Calculated properties

- ZrPbO<sub>4</sub> (space group I4<sub>1</sub>/a, #88), (001) face: r²SCAN+rVV10 specific surface energy 1.26 J m⁻²
- Al<sub>2</sub>YN<sub>3</sub> (space group Cmc2<sub>1</sub>, #36), silver interstitial defect (Ag<sub>i</sub>): r²SCAN, against HSE06's band edges E<sub>C</sub> − E<sub>D</sub> 0.11 eV, acceptor transition level relative to the valence band maximum 3.27 eV, distance of the deepest charge transition level from the closer band edge 0.46 eV